{"compound": "CsYHf2O6", "space_group": "P4/mmm", "method": "r²SCAN", "calculated band gap [eV]": 3.4}
{"compound": "MoFeB8", "space_group": "C2/m", "method": "GGA-PBE", "mean distance from the Mo site to its 12 nearest neighbours [Å]": 2.257}